Simulation summary

compound & symmetry & theory & result \\
\hline
NiFeCaSi2 & No. 119 & PBEsol & cell volume per atom 14.7 A^3/atom \\
AuKH3 & No. 139 & evGW0@r²SCAN & theoretical energy band gap 3.07 eV \\